Computed values

MnScGaS₄ (Pnma) / r2SCAN / TD-DFT reflectivity R at λ = 58.4 nm: 8.5 % / TD-DFT reflectivity R at λ = 30.4 nm: 0.30 % / attenuation length at a wavelength of 58.4 nm from time-dependent DFT: 18.1 nm / attenuation length at a wavelength of 30.4 nm from time-dependent DFT: 30.3 nm
CaBi₆S₄ (R3̄m) / r2SCAN / cell volume per atom: 31.2 Å³/atom
LiO₃ (Imm2) / HSE06, on the structure from r2SCAN, of the electrons alone, at long wavelengths / birefringence Δn: 0.459 / RI: 1.689
GaSe (C2/m) / r2SCAN+rVV10 / net magnetization: 0.00 μB/atom
YZrPd6 (Fm-3m), (111) surface / r2SCAN / surface formation energy: 1.71 J m-2
ordered Cs₀.₅Rb₀.₅CdBr₃ (R32), (101̄7) slab / r2SCAN+rVV10 (remark: perhaps lowered by a distortion) / surface formation energy: 0.33 J m-2
PbNb₂O₆ (C2/c) / r2SCAN / bulk elastic modulus: 105 GPa
Li3Ba2NbN4 (C2/c) / HSE06 / calculated lowest direct bandgap: 3.56 eV / calculated E_g (with SOC): 3.43 eV / mass per unit volume: 4.83 g/cc / formation energy with respect to competing phases: 4 meV/atom